{"compound": "La2Mn3Cu9P7", "space_group": "P-6", "method": "DFT-r2SCAN", "log moment slope with log volume": 0.39, "hydrostatic bulk modulus [GPa]": 113}
{"compound": "MnScCr2Se6", "space_group": "R3", "method": "DFT-r2SCAN", "log moment slope with log volume": 0.59, "hydrostatic bulk modulus [GPa]": 73.4}